crystal, space group, system, theory, remark, result
reaction Ni(CH2CHCH2)(Cp)* → Ni(Cp)* + CH2CHCH2* on Al-terminated NiAl(100), -, -, optB88-vdW//rev-vdW-DF2, "the same calculation in rev-vdW-DF2 missed its lab check; the saddle has no imaginary mode on a rigid slab; the barrier may be too low, as DFT didn't follow the whole path", "reaction barrier measured from the adsorbed reactant 0.11 eV; E_a,app (from the gas-phase reactant) -3.67 eV"
"F-terminated rutile TiO2(110) with terminal and bridging fluorine densities of 5.2 and 5.2 nm⁻², respectively", -, "etch step *TiF + HCl(g) → *TiF-Cl + H (on 1 O) (HCl splitting its H-Cl bond), 1.15 nm² cell", r2SCAN+rVV10, "sensitive to the slab's thickness; the surface is metastable, as it has a lower form", "ΔE_ZPE for the barrier measured from the adsorbed state -0.02 eV; zero-point contribution to the energy of the transition state above the separated reactants 0.01 eV; change in zero-point energy on adsorption, before reaction 0.03 eV; ΔZPE of reaction (separated reactants → product) 0.16 eV"
α-quartz O2Si, P3221, "aluminum at the silicon position paired with lithium at an interstitial site, charge +1, spin 1/2, about C1 symmetry, nucleus: O with 1 Si at 1.61 Å, 1 Al at 1.73 Å and 1 Li at 1.96 Å, 2.76 Å from the atom with the most spin", DD-PBE0 on HSE06 geometries, "HSE06, which gave the structure, may spread the hole too far", "a_iso(¹⁷O) -5.27 MHz; axial component of the ¹⁷O hyperfine tensor, (A∥ − A_iso)/2 -7.33 MHz; ¹⁷O NQCC -3.71 MHz; spin density integrated over the atom's Voronoi cell 0.037 electrons"
O vacancy occupied by a single H atom in amorphous In-Al-Zn-O (In:Al:Zn = 3:1:2), -, "charge 0, with H bonded to Zn at 1.85 Å, In at 2.12 Å, In at 2.29 Å, and 2.51 Å from the nearest O", r2SCAN, a learned potential made the glass, Bader charge of H -0.50 e
AlN, -, "yttrium at the aluminum position paired with zinc at the aluminum position, in its lowest form at each charge", DD-r2SCAN, not checked against measurements, "lowest principal value of the elastic dipole tensor for q = +1, E_F = E_VBM (positive = expansive) 19.2 eV; intermediate principal component of the defect elastic dipole in charge state +1, Fermi energy at the valence-band maximum, positive for a defect that expands the host 23.3 eV; largest principal elastic dipole component, q = +1, Fermi level referenced to and set at the VBM (positive sign for lattice dilation) 25.0 eV"
W, Im-3m, "ordered alloy with Ir on 1 of 16 W sites, neutral W15Ir cell of symmetry Pm-3m, in tension along [100], other stresses relaxed", RPBE, -, true tensile stress at 13.8% strain 21.1 GPa; true tensile stress at 15% strain 20.2 GPa
a 6-layer stack of WS2 in AbA CaC BcB CaC AbA BcB stacking, -, "sites lettered from the bottom, anions in capitals", rev-vdW-DF2 with spin-orbit coupling, not checked against measurements, fraction of the CBM probability density in layer 5 from the bottom 7 %; fraction of the CBM probability density in layer 6 from the bottom 1 %
surface dissociation of adsorbed N2 to 2 adsorbed N atoms on the aluminum-terminated (10-11) facet of Ni2Al3, -, -, r2SCAN+rVV10//rev-vdW-DF2, not checked against measurements, ΔE_rxn (species adsorbed separately) -3.42 eV
"Si–N bond scission in aqueous Si(CH3)(OH)2-NHSiH3, a molecular model of SiCN, by H2O with the aid of NH3", -, "3 further explicit waters, etchant at 1 mol/L, associative path", LC-ωPBE-D3(BJ)/SMD//B3LYP-D4, this method missed its lab check, "G_rel of the reactant complex (RC) at 25 °C, with the infinitely separated reactants set to zero 26.3 kJ/mol; activation free energy ΔG‡ from the isolated reactants to TS1 at 25 °C (H transfer with formation of the Si-O bond) 64.3 kJ/mol; relative free energy ΔG of the adduct IM1 at 25 °C (separated reactants taken as zero) 66.1 kJ/mol; relative free energy of the second transition structure (H transfer) at 25 °C, with the sum of the isolated reactants set to zero 77.5 kJ/mol; relative free energy at 25 °C of the adduct formed as the second intermediate, with the sum of the isolated reactants set to zero 43.8 kJ/mol; Gibbs energy ΔG of the post-reactive complex relative to the reactants at infinite separation (25 °C) -12.9 kJ/mol"
3C-CSi, -, "nitrogen at the carbon position paired with a silicon vacancy defect, 3C polytype, charge -1, C3v symmetry, atom: the defect's N, with 3 Si as neighbours", PBEsol at r2SCAN's lattice, -, Einstein frequency along the stiffest axis (all other atoms fixed) 734 cm⁻¹
amorphous In-Ga oxide (In:Ga = 3:1), -, "In atom (bonded to 6 O at 2.13 to 2.35 Å), defect-free, quenched sample 8", r2SCAN with semicore states, "such values missed their lab check, which had only other elements; a learned potential made the glass", ¹¹⁵In nuclear quadrupole coupling constant (C_Q) 152 MHz
polar orthorhombic Hf0.75Zr0.25O2 (space group 29) with cation-site Ca at 6.25% and compensating O vacancies on 3.12% of the O sublattice, -, "stress-free, one quasi-random Hf23Zr7Ca2O62 cell, single domain, axis 1 the long one and 3 along the polarization as counted from fluorite", LDA, not checked against measurements, elastic stiffness constant C11 383 GPa; elastic stiffness constant C22 379 GPa; elastic stiffness constant C33 380 GPa; elastic stiffness constant C23 133 GPa; elastic stiffness constant C13 134 GPa; elastic stiffness constant C12 162 GPa
gas-phase ligand exchange Ti(N(CH3)2)3Cp + AlH3 → TiH(N(CH3)2)3 + AlH2Cp, -, -, ωB97X-D3(BJ), -, "first reactant's reacting Ti–C bond length 2.39 angstrom; Mayer's bond order for the reacting titanium-carbon bond in the first-listed reactant 1.74; atomic charge of Ti in the first reactant from Hirshfeld population analysis 0.44 e; internuclear distance of the reacting Al–H bond in the second reactant 1.59 angstrom; Mayer's bond order for the reacting aluminum-hydrogen bond in the second-listed reactant 0.95; q(Al) (Hirshfeld, second reactant) 0.49 e"
HfO4Zr, Pc, "rhodium at the hafnium position, polar orthorhombic phase, Hf and Zr in alternate (001) planes, charge -2, spin 1/2, about C1 symmetry, nucleus: O with 2 Zr at 1.96 to 2.05 Å and 1 Rh at 2.26 Å, 2.26 Å from the atom with the most spin", HSE06, -, "a_iso(¹⁷O) -64.8 MHz; axial component of the ¹⁷O hyperfine tensor, (A∥ − A_iso)/2 -13.8 MHz; ¹⁷O NQCC -1.65 MHz; quadrupole asymmetry parameter 0.75; spin density integrated over the atom's Voronoi cell 0.086 electrons; s-projected spin magnetization within the atom's PAW sphere 0.008 electrons"
an NbOI2-type monolayer of ZrOI2, -, relaxed from a polar start, r2SCAN, the same calculation in r2SCAN+rVV10 missed its lab check; it has no polar well, polar displacement of the metal sublattice along the M–O chain axis 0.000 angstrom
interstitial H near the interface of pseudomorphic Si on Si0.75Ge0.25(001), -, "4.1 Å into the Si0.75Ge0.25 from interface 1, bonded to 2 Si at charge +1, bonded to 1 Si at charge -1", HISS, one site in one model; shallow levels aren't counted, preferred charge state in the p-type limit (Fermi level at the Si0.75Ge0.25 VBM) 1 e; stable defect charge state at E_F = E_C of Si0.75Ge0.25 -1 e